First-principles data

## monoclinic iron nickel phosphide (FeNiP₂) [P2₁/m]
PBEsol results
enthalpy of formation: -0.64 eV per atom

## Na2CoInH6 [Fm-3m]
r2SCAN results
enthalpy of formation: -0.10 eV per atom

## tetragonal bismuth zirconium chloride (BiZrCl₆) [I4/m]
r2SCAN+D4 results
enthalpy of formation: -1.68 eV per atom

## cubic radium samarium tantalum oxide (Ra₂SmTaO₆) [Fm-3m]
r2SCAN results
enthalpy of formation: -3.36 eV per atom

## monoclinic AgTaSiO₅ [Cc]
r2SCAN results
enthalpy of formation: -2.52 eV per atom

## monoclinic Ca₇Hg₅O₆Br₁₂ [Pm]
r2SCAN+rVV10 results
enthalpy of formation: -1.82 eV per atom

## rhombohedral sodium aluminium sulfate [R-3]
r2SCAN results
enthalpy of formation: -1.99 eV per atom

## tetragonal ordered CaMg₀.₅Cd₀.₅ [P4/mmm]
r2SCAN results
enthalpy of formation: -0.23 eV per atom

## monoclinic POBr₉ [P2₁/m]
r2SCAN+D4 results
enthalpy of formation: -0.37 eV per atom

## tetragonal LiPtAuIn₄ intermetallic [P4/mmm]
r2SCAN results
enthalpy of formation: -0.47 eV per atom

## KLaF4 [Cm]
r2SCAN results
enthalpy of formation: -4.02 eV per atom

## hexagonal NbSbHS₂ [P-6m2]
vdW-DF-cx results
enthalpy of formation: -0.59 eV per atom

## trigonal zirconium niobium aluminum carbide (ZrNb₃Al₂C₂) [P3m1]
PBEsol results
enthalpy of formation: -0.61 eV per atom

## tetragonal indium orthovanadate [I4₁/amd]
r2SCAN results
enthalpy of formation: -2.22 eV per atom

## tetragonal Ba₂ReO₅(CN) [P4mm]
r2SCAN+rVV10 results
enthalpy of formation: -1.92 eV per atom

## monoclinic Ra₂LaI₂Br₅ [P2₁/m]
r2SCAN+rVV10 results
enthalpy of formation: -2.23 eV per atom